First-principles data

Sr2(CN2)Cl2 [C2/m] by DFT (r2SCAN) → mean phonon frequency (Sr) 123 cm-1, mean phonon frequency (C) 859 cm-1, mean phonon frequency (N) 559 cm-1, mean phonon frequency (Cl) 149 cm-1
Sr3MgIrO6 [R-3c] by DFT (r2SCAN) → mean phonon frequency (Sr) 145 cm-1, mean phonon frequency (Mg) 287 cm-1, mean phonon frequency (Ir) 193 cm-1, mean phonon frequency (O) 389 cm-1
Cs2PdSb2 [Cmcm] by r²SCAN+rVV10 → mean phonon frequency (Cs) 53 cm-1, mean phonon frequency (Pd) 106 cm-1, mean phonon frequency (Sb) 103 cm-1
SrCuAs [P63/mmc] by DFT (r2SCAN) → mean phonon frequency (Sr) 115 cm-1, mean phonon frequency (Cu) 134 cm-1, mean phonon frequency (As) 151 cm-1
AgZnTe2 [I-42d] by r²SCAN+rVV10 → mean phonon frequency (Ag) 94 cm-1, mean phonon frequency (Zn) 135 cm-1, mean phonon frequency (Te) 105 cm-1
Ag6(AsF6)F6 [R-3] by DFT (r2SCAN) → mean phonon frequency (Ag) 89 cm-1, mean phonon frequency (As) 334 cm-1, mean phonon frequency (F) 267 cm-1
Ca3AsP [P21/c] by r²SCAN+rVV10 → mean phonon frequency (Ca) 171 cm-1, mean phonon frequency (As) 132 cm-1, mean phonon frequency (P) 220 cm-1
kagome Fe3Sn2 by DFT (r2SCAN) → mean phonon frequency (Fe) 178 cm-1, mean phonon frequency (Sn) 127 cm-1
CrNb2O6 [P42/mnm] by r²SCAN+U → mean phonon frequency 370 cm-1, Debye temperature of the mean phonon frequency 709 K, widest phonon gap 0 cm-1, zero point energy 68.7 meV/atom, isochoric specific heat at 298 K 0.509 J/(g K)
Sr4FePtO8 [Cmmm] by r²SCAN+U → mean phonon frequency (Sr) 133 cm-1, mean phonon frequency (Fe) 264 cm-1, mean phonon frequency (Pt) 198 cm-1, mean phonon frequency (O) 349 cm-1
Mg3TeO6 [R3] by DFT (r2SCAN) → mean phonon frequency (Mg) 327 cm-1, mean phonon frequency (Te) 267 cm-1, mean phonon frequency (O) 477 cm-1
calcite-type ferric borate by r²SCAN+U → mean phonon frequency (Fe) 243 cm-1, mean phonon frequency (B) 886 cm-1, mean phonon frequency (O) 524 cm-1
Ba2BiF8 [Imm2] by DFT (r2SCAN) → mean phonon frequency (Ba) 99 cm-1, mean phonon frequency (Bi) 122 cm-1, mean phonon frequency (F) 238 cm-1
Y3CuSiSe7 [P63] by DFT (r2SCAN) → mean phonon frequency (Y) 125 cm-1, mean phonon frequency (Cu) 138 cm-1, mean phonon frequency (Si) 370 cm-1, mean phonon frequency (Se) 148 cm-1
ordered Hf0.5Zr0.5O2 [I41md] by DFT (r2SCAN) → mean phonon frequency (Hf) 147 cm-1, mean phonon frequency (Zr) 215 cm-1, mean phonon frequency (O) 453 cm-1
C4H6NiO6 [P21/c] by r²SCAN+U+rVV10 → mean phonon frequency (Ni) 231 cm-1, mean phonon frequency (H) 1697 cm-1, mean phonon frequency (C) 899 cm-1, mean phonon frequency (O) 522 cm-1